First-principles data

| formula | system | functional | remark | result |
|---|---|---|---|---|
| bare (100) face of TiN | reaction EtOH → C2H5O* + H* (by C-H scission, with the H going to the surface's N; EtOH = ethanol), 1.16 nm² cell | r2SCAN+rVV10 | - | Bader charge of the reacting Ti atom at the transition state 1.90 e; Bader charge of the reacting N atom at the transition state -1.73 e; Bader charge of the reacting C atom at the transition state -0.33 e; Bader charge of the reacting H atom at the transition state 0.35 e |
| beta-Si3N4 | C_Si-C_Si complex, charge -1, spin 1/2, about C1 symmetry, nucleus: Si with 4 N at 1.72 to 1.74 Å, 2.58 Å from the atom with the most spin | DD-PBE0 on HSE06 geometries | this charge is never the stable one | net spin on the atom (in its Voronoi cell) 0.030 electrons |
| α-quartz SiO2 | Hf_Si-O_i complex, charge -1, spin 1/2, about C1 symmetry, nucleus: Hf with 5 O at 1.94 to 2.05 Å, part of the defect, 2.04 Å from the atom with the most spin | HSE06 hybrid DFT | - | net spin on the atom (in its Voronoi cell) -0.019 electrons; net s spin on the atom (in its PAW sphere) -0.001 electrons; net p spin on the atom (in its PAW sphere) -0.001 electrons; net d spin on the atom (in its PAW sphere) -0.018 electrons |
| bare (110) face of RuAl | intact adsorbed SiH(NMe2)3, coverage 1.00 per nm² | r2SCAN on r2SCAN+rVV10 geometries | at best metastable, as a reacted form is lower | work function with the adsorbate 2.99 eV |